Simulation summary

## Mg diffusion along the Σ5 (310)[001] symmetric tilt grain boundary in fcc Cu
GGA-PBEsol results
remark: the same calculation in r2SCAN missed its lab check
segregation energy from its most stable site in bulk Cu (negative if bound): -0.96 eV

## pristine (10-10) facet of β-phase Si3N4, surface N atom (bonded to N and 2 Si; 0.1 Å below the adsorbate-free surface's top heavy atom; one of 2 alike) beside intact adsorbed O3, areal coverage of 0.76 per square nanometer
r2SCAN ΔSCF on r2SCAN+rVV10 geometries results
remark: its lab check passed, but had no case like this; a bond of the surface opens
initial-state part of the N 1s shift (relative to the substrate's own line): 0.78 eV